Calculated properties

PBEsol gives the 180° DW on (314̄0) in wurtzite-type BN (IDB* inversion domain boundary, kinks every 3½ unit cells, wall step by motion of these kinks, biaxial strain of +4% normal to the c axis) (remark: not checked against measurements; the path didn't fully converge) a domain-wall migration barrier per unit area of 424.2 mJ/m².